## alpha-Hg (R3̄m), no spin
r2SCAN+rVV10 results
mass density: 13.37 g/cm³
cohesive energy (E_coh): 0.74 eV/atom
total DOS at the Fermi energy: 0.293 per eV per atom
measured: Hg (solid, R-3m): density 14.6 g/cm³, cohesive energy 65 kJ/mol, or 0.674 eV per atom (0 K)

## Li2WO4 (Fd-3m)
r²SCAN results
mass density: 5.78 g/cm³
decomposition energy ΔEd (compound minus competing phases): 19 meV/atom
cohesive energy (E_coh): 5.62 eV/atom

## Pd₄In₃Sn (R3)
GGA-PBEsol results
mass density: 10.48 g/cm³
decomposition energy ΔEd (compound minus competing phases): -1 meV/atom
total DOS at the Fermi energy: 0.19 per eV per atom

## monoclinic In₂Ge₂O₇
r²SCAN results
mass density: 5.65 g/cm³
decomposition energy ΔEd (compound minus competing phases): 12 meV/atom
cohesive energy (E_coh): 4.75 eV/atom

## W₅NiSi₁₀P₂₀ (Cmc2₁)
r2SCAN+rVV10 results
mass density: 4.80 g/cm³
decomposition energy ΔEd (compound minus competing phases): 32 meV/atom
cohesive energy (E_coh): 4.89 eV/atom

## La₂Ir (C2/m), no spin
r²SCAN results
mass density: 8.15 g/cm³
cohesive energy (E_coh): 5.68 eV/atom
total DOS at the Fermi energy: 0.953 per eV per atom

## KTi₁₂Sn₂Bi₄Sb₈ (P6/mmm)
r²SCAN results
mass density: 6.66 g/cm³
decomposition energy ΔEd (compound minus competing phases): 41 meV/atom
cohesive energy (E_coh): 3.89 eV/atom
total DOS at the Fermi energy: 0.55 per eV per atom

## InGa₂O₄F (R3m)
r2SCAN+rVV10 results
mass density: 5.75 g/cm³
cohesive energy (E_coh): 4.59 eV/atom

## Ca5Sn2As6 (Pbam)
r²SCAN results
mass density: 4.40 g/cm³
decomposition energy ΔEd (compound minus competing phases): -13 meV/atom
cohesive energy (E_coh): 3.66 eV/atom

## Ni3(HNO3)2(NO3)6 (P21/c)
r2SCAN+U+rVV10 results
mass density: 2.76 g/cm³
decomposition energy ΔEd (compound minus competing phases): 11 meV/atom

## Ba₂LuNbO₆ (Fm3̄m)
r²SCAN results
mass density: 7.19 g/cm³
decomposition energy ΔEd (compound minus competing phases): -85 meV/atom
cohesive energy (E_coh): 6.60 eV/atom

## AlMo(PO₄)₃ (P2₁/c)
r²SCAN results
mass density: 3.22 g/cm³
decomposition energy ΔEd (compound minus competing phases): 13 meV/atom
cohesive energy (E_coh): 5.57 eV/atom

## MgSi₂O₅ (Pbcn)
r²SCAN results
mass density: 3.02 g/cm³
cohesive energy (E_coh): 6.09 eV/atom

## BaCdSi (P4/nmm)
optB86b-vdW results
mass density: 5.55 g/cm³
decomposition energy ΔEd (compound minus competing phases): 55 meV/atom
total DOS at the Fermi energy: 0.11 per eV per atom

## In₂SbSe₂ (P3̄m1)
r2SCAN+rVV10 results
mass density: 5.47 g/cm³
decomposition energy ΔEd (compound minus competing phases): 16 meV/atom
cohesive energy (E_coh): 3.21 eV/atom

## Ca2Co3O8 (P-1)
r2SCAN+U results
mass density: 4.43 g/cm³
decomposition energy ΔEd (compound minus competing phases): 40 meV/atom

## BaThS₂ (R3̄m)
r²SCAN results
mass density: 6.63 g/cm³
decomposition energy ΔEd (compound minus competing phases): 88 meV/atom
cohesive energy (E_coh): 5.62 eV/atom
total DOS at the Fermi energy: 0.53 per eV per atom

## CdPdF₆ (R3̄)
r2SCAN+rVV10 results
mass density: 5.30 g/cm³
cohesive energy (E_coh): 3.25 eV/atom
measured: density 5.07 g/cm³ (LiSbF6 type, direct density measurement)

## ScGaO3 (R-3)
GGA-PBEsol results
mass density: 5.10 g/cm³
decomposition energy ΔEd (compound minus competing phases): 50 meV/atom

## FeNi₈Ga₃ (P4/mmm)
r²SCAN results
mass density: 9.05 g/cm³
decomposition energy ΔEd (compound minus competing phases): 16 meV/atom
cohesive energy (E_coh): 4.47 eV/atom
total DOS at the Fermi energy: 0.50 per eV per atom

## Ca2ScSbN4 (P2/c)
r2SCAN+rVV10 results
mass density: 4.93 g/cm³
decomposition energy ΔEd (compound minus competing phases): 31 meV/atom
cohesive energy (E_coh): 4.93 eV/atom

## Be7P3ON9 (Pmc21)
r2SCAN+rVV10 results
mass density: 3.22 g/cm³
decomposition energy ΔEd (compound minus competing phases): 5 meV/atom
cohesive energy (E_coh): 5.60 eV/atom

## Ga₃Sb₂P (Cc)
r2SCAN+rVV10 results
mass density: 5.29 g/cm³
cohesive energy (E_coh): 3.32 eV/atom

## Ta₃Ga₂N₂ (P6̄m2)
r²SCAN results
mass density: 12.49 g/cm³
decomposition energy ΔEd (compound minus competing phases): 129 meV/atom
cohesive energy (E_coh): 6.35 eV/atom
total DOS at the Fermi energy: 0.34 per eV per atom

## BiNbO₄ (C2/c)
r²SCAN results
mass density: 7.68 g/cm³
decomposition energy ΔEd (compound minus competing phases): 17 meV/atom
cohesive energy (E_coh): 5.61 eV/atom
measured: BiNbO4 (phase not stated): density 7.297 g/cm³ (from XRD lattice parameters)

## Pd4Sb (C2/m)
r²SCAN results
mass density: 11.33 g/cm³
cohesive energy (E_coh): 4.12 eV/atom
total DOS at the Fermi energy: 0.389 per eV per atom

## antiperovskite Mg3AsN (Pm-3m)
r2SCAN+rVV10 results
mass density: 3.64 g/cm³
decomposition energy ΔEd (compound minus competing phases): -49 meV/atom
cohesive energy (E_coh): 3.58 eV/atom

## InGaP2 (P-42c)
r²SCAN results
mass density: 4.48 g/cm³
decomposition energy ΔEd (compound minus competing phases): 20 meV/atom
cohesive energy (E_coh): 3.43 eV/atom

## Cs₃TiS₃ (Cmce)
r²SCAN results
mass density: 3.64 g/cm³
decomposition energy ΔEd (compound minus competing phases): -6 meV/atom
cohesive energy (E_coh): 3.75 eV/atom

## YHf₂Re₆ (P6₃/mmc)
r²SCAN results
mass density: 16.41 g/cm³
decomposition energy ΔEd (compound minus competing phases): 11 meV/atom
cohesive energy (E_coh): 7.26 eV/atom
total DOS at the Fermi energy: 0.82 per eV per atom

## CsSbTeSe (R3m)
r2SCAN+rVV10 results
mass density: 5.41 g/cm³
decomposition energy ΔEd (compound minus competing phases): 46 meV/atom
cohesive energy (E_coh): 2.89 eV/atom

## ScTi2Ni4Pd5 (P4/mmm)
r²SCAN results
mass density: 9.23 g/cm³
decomposition energy ΔEd (compound minus competing phases): 86 meV/atom
cohesive energy (E_coh): 4.94 eV/atom
total DOS at the Fermi energy: 0.28 per eV per atom